Calculated properties

Formula  Symmetry  Functional  Result
Ce2SbO2  I4/mmm  r²SCAN  optical dielectric constant (real part, 633 nm) 5.0; imaginary dielectric function ε_2(633 nm) 7.3
Er5CsS8  C2/m  r2SCAN+rVV10  energy separation ΔE to the next valence band 0.00 eV
BiKCl4  C2/c  r2SCAN+rVV10  effective mass of holes in the [10−1] direction 2.1 m_e; hole effective mass along a direction 10° from [101] 6.3 m_e; b-axis hole mass m_h,b 6.3 m_e
CoMnV4O12  P1  r2SCAN+U  electron effective mass along a direction 16° from [111] 3.2 m_e; electron effective mass along a direction 15° from [1−1−1] 8.0 m_e; [01−1]-direction electron mass 9.8 m_e